Simulation summary

Crystal & Symmetry & System & Method & Remark & Result & expt. \\
\hline
TaSnS2 & P63/mmc & (11-20) surface, 4.9 Å film & MACE-MPA-0 (machine-learned potential) & - & surface energy γ 1.05 J m-2 & - \\
Nb$_{6}$AlIr & #200 & - & PW91 & - & density of states within about 0.4 eV of the Fermi energy 0.935 states/eV per atom; Voigt–Reuss–Hill shear modulus 87.17 GPa; Young's modulus (Voigt–Reuss–Hill average) 227.2 GPa; maximum zone-centre vibrational frequency of the computational cell 289.1 cm⁻¹; alloy formation enthalpy from the Pm$\bar{3}$n parent compounds Nb$_{3}$Ir and Nb$_{3}$Al -28.48 meV/atom; isotropic Poisson ratio (VRH) 0.303 & - \\
Ga$_{2}$NP(11$\bar{2}$0) surface & #156 & film thickness 7.1 Å & GGA-PBEsol & - & ionization potential (IP) 5.38 eV & - \\
ordered Mg$_{0.75}$Zn$_{0.25}$S(110) surface & #123 & film thickness 7.6 Å & RPBE & - & ionization potential (IP) 4.92 eV & - \\
InGa2AlO6 & Cm & - & GGA-PBE & - & conduction-band effective mass 0.25 m0 & - \\
BiTaTe$_{4}$ & #31 & - & GGA-PBEsol & - & formation energy -0.17 eV atom⁻¹ & - \\
TaMoS$_{4}$ & #187 & neutral Ta vacancy (V$_{\mathrm{Ta}}$), relative to the pure elements, supercell of 24 atoms & PBE+D3(BJ) & - & E$_{form}$ 5.56 eV & - \\
ordered Hf$_{0.5}$Zr$_{0.5}$O$_{2}$(100) surface & #119 & film thickness 4.0 Å & GGA-PBE & - & computed band gap E$_{g}$ 4.54 eV & - \\
gamma-MoNi$_{3}$(100) surface & - & film thickness 4.2 Å & PW91 & - & work function 4.87 eV & - \\
tsumoite (BiTe) & - & - & revPBE+D3(BJ) & - & computed highest occupied to lowest unoccupied eigenvalue gap 0.081 eV & - \\
alpha-cristobalite SiO2 & P43212 & (001) surface, 8.6 Å film & r²SCAN & - & ionization potential (IP) 8.20 eV & SiO2 (amorphous): ionisation energy = 9.4 eV \\
SrHBr & #129 & Te substituting for Br (Te$_{\mathrm{Br}}$), on 1 of 16 sublattice sites & RPBE & doubtful: it includes the strain energy of another functional's geometry & substitution energy E$_{sub}$ 2.86 eV & - \\
MgZn$_{2}$O$_{3}$ & #156 & Cu substituting for Mg (Cu$_{\mathrm{Mg}}$) (site 1 of 2), on 1 of 6 sublattice sites & B3LYP & - & computed highest occupied to lowest unoccupied eigenvalue gap 2.824 eV; net spin magnetization integrated over the cell 1 μB; highest spin magnetic moment among all atomic sites 0.735 μB & - \\
Si$_{3}$CGe$_{2}$ & #8 & B substituting for C (B$_{\mathrm{C}}$) (site 1 of 2), on 1 of 6 sublattice sites & r²SCAN & - & substitution energy E$_{sub}$ -0.60 eV & - \\
TaWS$_{2}$Se$_{2}$ & #187 & neutral Ta vacancy (V$_{\mathrm{Ta}}$), relative to the pure elements, supercell of 24 atoms & PET-OMAD-S (machine-learned potential) & doubtful: it includes the strain energy of another functional's geometry & E$_{form}$ 4.09 eV & - \\
Ru$_{2}$Ir & - & (0001) surface slab, around 13 Å thick, {111} surface in the parent cubic setting, substitutional Co on the outermost Ru sites & PW91 & - & density of states within about 0.2 eV of the Fermi energy 1.267 states/eV per atom; spin polarization P close to the Fermi level -34.45 %; highest spin magnetic moment among all atomic sites 1.771 μB & - \\